Compound  System  Theory  Remark  Result
pristine TiN(100)  reaction [C4H7O]* + Mo(NtBu)2(NMe2)2 → NMe2* + [C4H7O]Mo(NtBu)2(NMe2)* (Mo(NtBu)2(NMe2)2 = bis(tert-butylimido)bis(dimethylamido)molybdenum) at a full inhibitor layer of butanal (bound by butanal → C4H7O* + ½ H2; 5.6 per nm²), less one molecule per cell,, in-plane cell area 1.78 nm², pressure of the gas 10 Pa  transition-state theory on r²SCAN+rVV10  not checked against measurements; a product has no bond to the surface, and might desorb; an unconfirmed saddle; other bonds change too; with estimated vibrations  common logarithm of the rate coefficient for the reverse process (per second) at 250 °C -2.2
bare W(110)  reaction HfCp(NMe2)3 → C11H22HfN3* + H* (by C-H scission; HfCp(NMe2)3 = (cyclopentadienyl)tris(dimethylamido)hafnium) at a full inhibitor layer of pyridine (bound by pyridine → C5H4N* + ½ H2; 4.7 per nm²), less one molecule per cell,, 1.48 nm² cell, gas at 10 Pa  transition-state theory on r²SCAN+rVV10  not checked against measurements; a product has no bond to the surface, and might desorb; the inhibitors move aside, over an unknown barrier; with estimated vibrations  common logarithm of the rate coefficient for the reverse process (per second) at 250 °C 6.3
native cobalt oxide, modelled as wurtzite CoO(0001) with 5.7 bridging OH/nm²  reaction C5H7O2* + H2O → Hacac + OH* at a full inhibitor layer of acetylacetone (enol) (bound by Hacac + OH* → C5H7O2* + H2O; 2.8 per nm²), in-plane cell area 1.40 nm², pressure of the gas 10 Pa  transition-state theory on optB88-vdW//r²SCAN+rVV10  r2SCAN+rVV10 missed its lab check on layers' densities and losses; a higher saddle may lie on the way; a lower path may exist; the saddle may be that of another motion; this method nearly closes the oxide's gap  common logarithm of the rate coefficient for the reverse process (per second) at 250 °C 12.7; log10 of the reactive uptake coefficient at 250 °C -9.2
amorphous MoO3 with 4.1 OH per nm² (a model of molybdenum's native oxide)  reaction O-H* + Ru(chd)(CO)3 → O-Ru(CO)3(chd·H)* (Ru(chd)(CO)3 = tricarbonyl(1,3-cyclohexadiene)ruthenium), 1.46 nm² cell, gas at 10 Pa  transition-state theory on r²SCAN+rVV10  this method missed its lab check on sticking probabilities; one patch of a glass that a learned potential made; with estimated vibrations  common logarithm of the rate coefficient for the reverse process (per second) at 250 °C 2.9
amorphous HfO2 with 6.7×10¹⁴ OH/cm²  reaction OH* + Hhfac → hfac* + H2O (Hhfac = hexafluoroacetylacetone (enol)), in-plane cell area 1.19 nm², pressure of the gas 10 Pa  transition-state theory on ωB97M-V//r²SCAN+rVV10  r2SCAN+rVV10 missed its lab check on sticking probabilities; one patch of a glass that a learned potential made; other bonds change too; with estimated vibrations  common logarithm of the rate coefficient for the reverse process (per second) at 250 °C 5.8
bare Mo(110)  reaction Mo(MeCp)(CO)2(NO) → O* + C8H7MoNO2* (Mo(MeCp)(CO)2(NO) = dicarbonyl(methylcyclopentadienyl)(nitrosyl)molybdenum) at a full inhibitor layer of acetylacetone (enol) (bound by Hacac → C5H7O2* + ½ H2; 3.3 per nm²), 1.54 nm² cell, gas at 10 Pa  transition-state theory on r²SCAN+rVV10  not checked against measurements; a higher saddle may lie on the way; a spectator ligand has slipped on or left its metal; the inhibitors move aside, over an unknown barrier; with estimated vibrations  common logarithm of the rate coefficient for the reverse process (per second) at 250 °C -12.9
W native oxide, modeled as a-WO3 with 4.1 OH/nm²  reaction O-H* + Ru(EtCp)2 → O-Ru(EtCp)* + EtCpH (Ru(EtCp)2 = bis(ethylcyclopentadienyl)ruthenium) at a full inhibitor layer of acetic acid (bound by AcOH + OH* → C2H3O2* + H2O; 3.4 per nm²), less one molecule per cell,, in-plane cell area 1.46 nm², pressure of the gas 10 Pa  transition-state theory on rev-vdW-DF2//r²SCAN+rVV10  not checked against measurements; from a constrained structure, not a true saddle; one patch of a glass that a learned potential made; with estimated vibrations  common logarithm of the rate coefficient for the reverse process (per second) at 250 °C 11.2; log10 of the reactive uptake coefficient at 250 °C -11.8
SiC (4H polytype, (0001) surface, one H bound to each top Si)  reaction Si-H* + Ru(EtCp)2 → Si-Ru(EtCp)* + EtCpH (Ru(EtCp)2 = bis(ethylcyclopentadienyl)ruthenium), in-plane cell area 0.98 nm², pressure of the gas 10 Pa  transition-state theory on HSE06-D3(BJ)//r²SCAN+rVV10  r2SCAN+rVV10 missed its lab check on sticking probabilities; a lower path may exist; on the hexagonally stacked one of this polytype's two terraces; the saddle covers only part of the step; the saddle may be that of another motion  common logarithm of the rate coefficient for the reverse process (per second) at 250 °C 12.7; log10 of the reactive uptake coefficient at 250 °C -31.4